First-principles data

With DFT-PBEsol, we obtain for the (001) surface of BaAgSi in P213 (6.8 Å film) (remark: doubtful) a N(E) within ~0.2 eV of E_F of 0.526 states/eV per atom.
Calculations on YV2Pd9 in P4/mmm with r²SCAN+D3(BJ)-ATM yield a N(E) within ~0.4 eV of E_F of 0.722 states/eV per atom, a degree of spin polarisation around E_F of 42.71 % and a largest atomic spin magnetic moment of 1.620 μ_B.
With DFT-PBEsol, we obtain for a (11-20)-oriented surface of BiSF in P6_3mc (thickness t = 6.0 Å) an electron affinity χ of 3.52 eV.
With DFT-HSE06, we obtain for the (100) surface of Ca3PdZn8 in C2/m (4.4 Å film) a N(E) within ~0.2 eV of E_F of 0.465 states/eV per atom.
With rMS-RPBEl, we obtain for Ag4Zn2Al in Cmmm (remark: doubtful) a N(E) within ~0.4 eV of E_F of 0.271 states/eV per atom.
Calculations on HfZrSi2O8 in I-4 with DFT-HSE06 yield a theoretical electronic band gap of 6.19 eV.
Calculations on Sc(Ca) (9-fold site) in Ca2MgAsSb in Cmc2_1 (1 in every 12 substituted) with r²SCAN+rVV10 yield a substitutional energy of 1.18 eV.
Calculations on ZrTi3C2S2 in P3m1 with DFT-r2SCAN (remark: without LO-TO splitting) yield a highest Γ-point phonon frequency of 596 cm^-1.
With DFT-PBEsol, we obtain for a neutral Si vacancy (site 3 of 4) in W3MoSi8 in P4/mmm (48-atom cell, from the pure elements) a defect formation enthalpy ΔH_f of 2.72 eV.
Calculations on W2Si in I4/mcm with DFT-r2SCAN yield an a of 5.943 Å and a lattice parameter c of 4.896 Å.
Calculations on Sc8Rh4Co2NiPd in P2/m with PET-OMat-S (machine-learned potential) yield a mean atomic volume of 16.6 Å³/atom.
With DFT-r2SCAN, we obtain for Te(I) in H6AlO4I in C2/c (1 in every 4 substituted) a net spin magnetisation per cell of 1 μ_B and a largest atomic spin magnetic moment of 0.448 μ_B.